When Ca1 N6 (space group Ccce, #68) (gap: HSE06, wavelength: 546, thickness: 500) is calculated with r²SCAN, the calculated Kane energy parameter of the lowest vertical band-to-band transition is 0.06 eV. We ran r²SCAN on CaIn2P2 (space group P63/mmc) (gap: HSE06, wavelength: 589, thickness: 500) and found that its calculated Kane energy parameter of the lowest vertical band-to-band transition is 3.65 eV. We ran r²SCAN+rVV10 on As2 Ca2 Hg1 (space group Cmc21, #36) and found that its calculated Kane energy parameter of the lowest vertical band-to-band transition is 1.25 eV. We ran r²SCAN+rVV10 on Ca1 Hg1 O2 (space group R-3m, #166) and found that its calculated Kane energy parameter of the lowest vertical band-to-band transition is 0.00 eV. We ran r²SCAN on Be1 K2 Na2 P2 (space group R-3m, #166) (gap: HSE06, wavelength: 589, thickness: 500) and found that its calculated Kane energy parameter of the lowest vertical band-to-band transition is 0.00 eV. We ran r²SCAN+rVV10 on NaReO2F4 (space group P-421m) and found that its calculated Kane energy parameter of the lowest vertical band-to-band transition is 0.03 eV. We ran r²SCAN+rVV10 on LiScIn2Br6 (space group Fm-3m) and found that its calculated Kane energy parameter of the lowest vertical band-to-band transition is 0.00 eV. When As2 Ge1 K2 (space group Ibam, #72) is calculated with r²SCAN+rVV10, the calculated Kane energy parameter of the lowest vertical band-to-band transition is 0.18 eV and the calculated absorption onset offset E_onset − E_g is 0.33 eV. We ran r²SCAN+D4 on Ge4 I2 Se3 (space group P-3m1, #164) and found that its calculated Kane energy parameter of the lowest vertical band-to-band transition is 0.55 eV and its calculated absorption onset offset E_onset − E_g is 0.26 eV. We ran r²SCAN+rVV10 on Al1 Ba1 F1 Ge1 (space group P3m1, #156) and found that its calculated Kane energy parameter of the lowest vertical band-to-band transition is 0.15 eV. We ran r²SCAN on Mg1 N2 O3 Ta2 (space group Cmcm, #63) and found that its calculated Kane energy parameter of the lowest vertical band-to-band transition is 1.06 eV. When K3 Nb1 Se4 (space group Pnma, #62) is calculated with r²SCAN+rVV10, the calculated Kane energy parameter of the lowest vertical band-to-band transition is 0.00 eV.